| formula | space group | case | method | remark | E_surf [J/m2] |
|---|---|---|---|---|---|
| hexagonal HfV2B6(10-10) surface | No. 191 | 9.1 Å film | PBEsol | - | 3.70 |
| orthorhombic TiMoAl2(010) surface | No. 44 | 8.4 Å film | PET-OMat-S (machine-learned potential) | - | 1.82 |
| orthorhombic Zr2Sn(100) surface | No. 62 | 8.9 Å film | PBEsol | - | 1.78 |
| tetragonal Ti4Nb4Zn(100) surface | No. 139 | 9.4 Å film | r²SCAN+rVV10 | - | 2.41 |
| tetragonal ScNi5Al4(110) surface | No. 123 | 8.2 Å film | PET-OMat-S (machine-learned potential) | - | 1.43 |
| InGa4Sb5 | I-4 | (100) surface, 4.9 Å film | HSE06 | - | 0.78 |
| cubic Hf2C(001) surface | No. 227 | 13.8 Å film | r²SCAN+SOC | doubtful: it includes the strain energy of another functional's geometry | 2.04 |
| Ti3Pt3Ge2Si | Imm2 | (100) surface, 4.2 Å film | PBEsol | - | 2.06 |
| rhombohedral La2PtAl6Si4(10-11) surface | No. 166 | 3.6 Å film | PBEsol | - | 1.26 |
| tetragonal FeCo5(101) surface | No. 123 | 14.3 Å film | EAM (force field) | - | 2.18 |
| rhombohedral PtPdAgB(11-20) surface | No. 160 | 4.6 Å film | r2SCAN | - | 1.47 |
| tetragonal Ti2Cr(101) surface | No. 139 | 5.8 Å film | PET-OMat-S (machine-learned potential) | - | 2.23 |
| monoclinic Cd3SSe2(010) surface | No. 9 | 12.7 Å film | HISS | doubtful: it includes the strain energy of another functional's geometry | 0.40 |
| tetragonal HfPt2(110) surface | No. 139 | 12.1 Å film | PET-OMAD-S (machine-learned potential) | - | 1.54 |
| Au5Cu | P-62m | (10-10) surface, 4.2 Å film | PBEsol | - | 1.33 |
| NbSn2 | I4/mcm | (101) surface, 10.8 Å film | optPBE-vdW | doubtful: it includes the strain energy of another functional's geometry | 1.05 |
| tetragonal Ag2In2Sn(100) surface | No. 127 | 16.4 Å film | HSE06 | doubtful: it includes the strain energy of another functional's geometry | 0.44 |
| tetragonal MoPtNi2(100) surface | No. 139 | 7.5 Å film | LDA | doubtful: it includes the strain energy of another functional's geometry | 3.08 |
| tetragonal La5NS4(100) surface | No. 139 | 8.1 Å film | WC | doubtful: it includes the strain energy of another functional's geometry | 1.08 |
| PdAu2Zn6 | C2/m | (100) surface, 8.3 Å film | LDA | doubtful: it includes the strain energy of another functional's geometry | 1.87 |
| Cd3ZnS3Te | R3m | (11-20) surface, 12.4 Å film | PBEsol | - | 0.62 |
| orthorhombic SrSnO3(001) surface | No. 62 | 8.6 Å film | rigid-ion Morse (force field) | - | 1.70 |
| tetragonal ordered TiTa0.5Nb0.5C2(110) surface | No. 99 | 6.6 Å film | MACE-MPA-0 (machine-learned potential) | - | 2.04 |
| monoclinic KO3I(010) surface | No. 11 | 6.4 Å film | vdW-DF2 | doubtful: it includes the strain energy of another functional's geometry | 0.34 |